{"formula": "HF adsorbed on the (10-12) facet of NbSi2 with Si as the terminating layer", "xc": "rev-vdW-DF2", "remark": "this method missed its lab check on binding energies", "harmonic Gibbs free energy of adsorption at 10 Pa and 200 °C [eV]": 0.72, "harmonic Gibbs free energy of adsorption at 10 Pa and 300 °C [eV]": 0.91, "harmonic Gibbs free energy of adsorption at 10 Pa and 400 °C [eV]": 1.09}
{"formula": "α-cristobalite SiO2(101) with 4.9 Q3 silanols (single Si-OH) per nm²", "case": "reaction O-WF5* + Si2H6 → O-WHF4* + SiH2(SiH3)F (ligand swap with a co-reactant; following O-H* + WF6 → O-WF5* + HF; the grafted W is bonded to one O of the surface), 1.63 nm² supercell", "xc": "transition-state theory on HSE06-D3(BJ)//r2SCAN+rVV10", "remark": "not checked against measurements", "common logarithm of the rate constant in s⁻¹ for the adsorbed reactant to cross the barrier at 300 °C": 1.3, "common logarithm of the rate constant in s⁻¹ for the adsorbed reactant to cross the barrier at 400 °C": 2.8}
{"formula": "TiN", "sg": "Fm-3m", "case": "Mo migration by the vacancy mechanism, on Ti's site, paired with a vacancy of Ti", "xc": "DFT-r2SCAN", "molybdenum Bader net charge in the minimum-energy state [e]": 1.45, "μ(Mo) in the lowest-energy state [μB]": 0.0, "ground-state relaxation volume [Å^3]": -2.0, "minimum Mo-N distance in the ground state [angstrom]": 2.15}
{"formula": "first intermediate in the aqueous cleavage of the Sb-O bond of Sb(OH)2-OSb(OH)2 (a cluster model of the native oxide of a III-V compound of Sb) by HF2⁻", "case": "3 further explicit waters, etchant at 1 mol/L, associative path; at this point: adduct", "xc": "B3LYP-D4/C-PCM", "Sb(central)–O(leaving) bond length [angstrom]": 2.050, "Sb–F bond distance (new bond) [angstrom]": 2.469, "angle subtended at the central atom by the added group and the leaving group [°]": 81}
{"formula": "amorphous Al2O3 surface bearing 7.2 OH groups per nm²", "case": "inhibitor layer of chlorotrimethylsilane (bound by SiMe3Cl + H* → SiC3H9* + HCl), surface cell area 1.11 nm²", "xc": "ωB97M-V//r2SCAN+rVV10", "remark": "r2SCAN+rVV10 missed its lab check on layers' densities and losses; one patch of a glass that a learned potential made; the slab has a lower form", "coverage at saturation, defined by site exhaustion or by further molecules gaining over 0.5 eV less than the first [molecules per nm²]": 2.7}
{"formula": "gaseous IrOF", "case": "name: fluorooxoiridium", "xc": "ωB97X-D3(BJ)", "Ir–O interatomic distance [angstrom]": 1.636, "Ir–F interatomic distance [angstrom]": 1.808, "bond angle ∠(F–Ir–O) [°]": 180}
{"formula": "InCl3 adsorbed on bare Co(0001)", "case": "coverage 1.19 per nm², reacted: split into In (on Co) and 3 × Cl (on Co), 3 In-Cl bonds opened", "xc": "rev-vdW-DF2", "remark": "the same calculation in r2SCAN+rVV10 missed its lab check; counts from the monomer, though the vapour can be largely dimers; other products may be lower", "ΔE_ads, reactive, from the gas phase (exothermic < 0) [eV]": -4.11}
{"formula": "La–W pair (neutral atoms, isolated)", "case": "lowest electronic state found, classical scattering, repulsive part of the potential, vs. center-of-mass energy", "xc": "scalar-relativistic MP2", "remark": "not checked against measurements; less sure, as one determinant describes the pair poorly; far from CCSD(T), as second order isn't enough", "elastic momentum-transfer cross section Qm at 300 eV [Å²]": 3.70, "elastic momentum-transfer cross section Qm at 1000 eV [Å²]": 2.17}
{"formula": "Be-doped polar orthorhombic HfO2 (Pca2₁) with Be on 3.12% of cation sites and charge-compensating vacancies on 1.56% of O sites", "case": "(001) film, 0% biaxial strain, Hf31BeO63 SQS cell, single domain, axis 1 = long axis, axis 3 ∥ P (fluorite reference)", "xc": "r2SCAN+rVV10", "remark": "not checked against measurements", "33 component of the piezoelectric stress tensor e [C m⁻²]": -1.64, "31 component of the piezoelectric stress tensor e [C m⁻²]": -1.52, "32 component of the piezoelectric stress tensor e [C m⁻²]": -1.48, "15 component of the piezoelectric stress tensor e [C m⁻²]": -0.16, "24 component of the piezoelectric stress tensor e [C m⁻²]": 0.57}
{"formula": "H-transfer step from adsorbed CH2C(C)CH2 to the Mo(111) surface, CH2C(C)CH2* → CH2C(C)CH* + H*", "xc": "harmonic transition-state theory on RPBE//rev-vdW-DF2", "base-10 logarithm of the forward reaction rate constant in s⁻¹ at 200 °C": 8.7, "base-10 logarithm of the forward reaction rate constant in s⁻¹ at 300 °C": 9.5, "base-10 logarithm of the forward reaction rate constant in s⁻¹ at 400 °C": 10.0, "log10 of the site-normalized backward rate constant in s⁻¹ at unit coverages, 300 °C": 5.6}
{"formula": "the aqueous cleavage of the Si-Si bond of Si(SiH3)2(OH)-SiH3 (a cluster model of silicon) by NH3", "case": "3 further explicit waters, etchant at 1 mol/L, direct path with no adduct", "xc": "PBE0-D3(BJ)/SMD//B3LYP-D4", "remark": "this method missed its lab check", "relative Gibbs energy of the pre-reactive complex (25 °C, separated reactants as zero) [kJ mol⁻¹]": 10.7, "relative Gibbs free energy of TS1 (Si-N bond making, Si-Si bond breaking, 25 °C, separated reactants = 0) [kJ mol⁻¹]": 121.5, "G_rel of the intermediate after bond scission and attachment of a new group to the center (25 °C, reference: separated reactants) [kJ mol⁻¹]": 105.8, "Gibbs energy ΔG of transition state 2 (transfer of hydrogen) relative to the infinitely separated reactants at 25 °C [kJ mol⁻¹]": 103.4, "G_rel of the product complex (25 °C, reference: infinitely separated reactants) [kJ mol⁻¹]": -9.4}
{"formula": "rearranged form of bare monoclinic HfO2(001), after replacing 5.7 O per nm² by 2 Br each", "case": "removal of one surface atom as HfBr4(g), 1.05 nm² cell", "xc": "rev-vdW-DF2//r2SCAN+rVV10", "remark": "not checked against measurements; a rebuilt layer, which a real surface needn't reach; an upper bound", "E_rem, lowest value among the sites found, any ligands sourced from the surface [eV]": 2.18}